Relaxed structures from a DFT study of these cases:
- the reaction Y(OCH3)2* + F* + CH3OH(g) → Y(OCH3)3* + HF(g) at a top Y atom (originally bonded to 3 O and 3 F) on fluorinated bixbyite Y2O3(111), with 3.1 F per nm²
- the reaction Y(OCH3)3* → Y vacancy + Y(OCH3)3(g) at a top Y atom (originally bonded to 3 O and 3 F) on fluorinated bixbyite Y2O3(111), with 3.1 F per nm²
- the reaction Y* + 3 F* → Y vacancy + YF3(g) at a top Y atom (originally bonded to 3 O and 3 F) on fluorinated bixbyite Y2O3(111), with 3.1 F per nm²
- the reaction Y* + 3 F* + 3 CH3OH(g) → Y vacancy + Y(OCH3)3(g) + 3 HF(g) at a top Y atom (originally bonded to 3 O and 3 F) on fluorinated bixbyite Y2O3(111), with 3.1 F per nm²
- the reaction Y(OCH3)2* + F* + Si(CH3)3(OCH3)(g) → Y(OCH3)3* + SiF(CH3)3(g) at a top Y atom (originally bonded to 3 O and 3 F) on fluorinated bixbyite Y2O3(111), with 3.1 F per nm²
- the reaction Y* + 3 F* + 3 Si(CH3)3(OCH3)(g) → Y vacancy + Y(OCH3)3(g) + 3 SiF(CH3)3(g) at a top Y atom (originally bonded to 3 O and 3 F) on fluorinated bixbyite Y2O3(111), with 3.1 F per nm²
- a top Y atom (originally bonded to 3 O and 3 F) carrying 2 OCH3 (the surface has 2 F fewer) on fluorinated bixbyite Y2O3(111), with 3.1 F per nm²
- a top Y atom (originally bonded to 3 O and 3 F) carrying 3 OCH3 (the surface has 3 F fewer) on fluorinated bixbyite Y2O3(111), with 3.1 F per nm²

They can include metastable forms and reference structures, such as a clean host or a free molecule. Learned potentials proposed many of the starting structures, and made any amorphous part.

A slab (C3F9H9O69Y48), relaxed in r2SCAN+rVV10 with the first 43 atoms held:
138
Lattice="14.9658 0 0 -7.4829 12.9608 0 0 0 27.5" pbc="T T F"
F 4.047 0.017 6.001
F 12.923 3.493 6
F 5.474 9.456 6.006
F 0.049 6.609 6.212
F -1.782 9.61 6.212
F 1.732 9.696 6.212
O 3.622 6.319 6.573
O -3.82 6.661 6.574
O 0.197 12.935 6.573
O 10.936 0.109 6.799
O 9.258 3.16 6.781
O 2.113 3.43 6.799
O 5.593 3.358 6.781
O 7.597 6.435 6.781
O 9.4 9.412 6.8
Y -1.973 5.538 7.064
Y 3.67 8.479 7.064
Y -1.698 11.896 7.064
Y 3.773 2.04 7.223
Y 7.346 2.067 7.154
Y 11.31 2.242 7.223
Y 9.499 5.325 7.154
Y 5.602 5.561 7.154
Y 7.366 8.671 7.223
Y 0 8.637 7.348
Y 1.765 5.469 7.401
Y -3.626 8.694 7.401
Y 1.86 11.75 7.401
Y 0.272 2.369 7.498
Y -5.563 11.536 7.499
Y 5.291 12.004 7.497
O 1.866 0.789 7.745
O 13.347 1.215 7.743
O 7.237 10.947 7.746
O 5.519 0.789 8.097
O 11.52 4.381 8.097
O -0.263 4.499 8.07
O 5.409 7.783 8.095
O 3.713 10.479 8.072
O -3.451 10.934 8.072
O -1.658 7.551 8.281
O 1.77 7.746 8.28
O -0.112 10.617 8.281
O 7.583 2.316 9.303
O 5.699 5.232 9.303
O 9.166 5.405 9.303
O 11.035 1.944 9.463
O 3.651 2.428 9.463
O 7.762 8.581 9.463
O 2.04 5.153 9.618
O -4.039 8.613 9.619
O 1.997 12.147 9.62
O 0.248 2.143 9.714
O -5.749 11.67 9.715
O 5.5 12.099 9.714
Y 2.115 0.933 10.096
Y 13.097 1.36 10.094
Y 7.236 10.659 10.096
Y 5.632 1.338 10.188
Y 10.988 4.204 10.187
Y 5.827 7.41 10.187
Y 0.002 4.322 10.293
Y -3.739 10.794 10.293
Y 3.736 10.798 10.294
Y 7.483 4.318 10.353
Y 9.144 1.223 10.467
Y 3.972 4.426 10.466
Y 1.874 7.283 10.512
Y 9.332 7.304 10.467
Y -2.111 7.692 10.512
Y 0.235 10.938 10.512
O -0.234 6.488 10.884
O 1.978 9.51 10.885
O -1.746 9.915 10.885
O 4.027 0.014 10.988
O 12.937 3.476 10.987
O 5.484 9.462 10.987
O 7.202 0.056 11.179
O 11.313 6.205 11.178
O 3.932 6.691 11.178
O 5.789 3.224 11.383
O 9.277 3.398 11.383
O 7.381 6.331 11.383
O 13.18 0.864 12.325
O 1.643 1.11 12.326
O 7.624 10.979 12.326
O 0.27 4.128 12.503
O -4.042 10.659 12.504
O 3.77 11.126 12.504
O 9.541 0.851 12.564
O 3.452 4.267 12.563
O 9.455 7.834 12.564
O 1.632 7.452 12.843
O -1.844 7.816 12.842
O 0.21 10.644 12.843
Y -0.226 6.246 13.117
Y 2.184 9.638 13.117
Y -1.96 10.029 13.118
Y -1.756 3.153 13.192
Y 5.627 9.859 13.194
Y -3.872 12.9 13.193
Y 7.482 12.958 13.283
Y 3.645 6.413 13.403
Y -3.75 6.593 13.403
Y 0.103 12.907 13.404
Y 11.323 0.144 13.54
Y 1.949 3.078 13.54
Y 9.362 3.057 13.534
Y 5.452 3.32 13.534
Y 7.635 6.575 13.534
Y 9.177 9.73 13.541
O -2.079 5.196 13.828
O 4.019 8.558 13.828
O -1.942 12.158 13.829
O 7.356 2.187 13.904
O 9.39 5.273 13.903
O 5.701 5.492 13.903
O 3.8 1.964 14.08
O 11.362 2.304 14.079
O 7.286 8.684 14.08
O -0.044 2.03 14.535
O 5.744 11.903 14.536
O -5.701 11.981 14.536
F 1.889 5.196 14.571
F -3.921 8.726 14.569
F 2.036 11.991 14.569
C -0.374 2.227 15.907
C 5.744 11.525 15.909
C -5.379 12.182 15.909
H 2.588 0.194 16.065
H 13.507 2.166 16.067
H 6.359 10.631 16.075
H -0.044 3.214 16.256
H 4.728 11.296 16.256
H -4.689 11.409 16.271
H 0.103 1.473 16.543
H -6.277 12.146 16.537
H 6.137 12.329 16.543
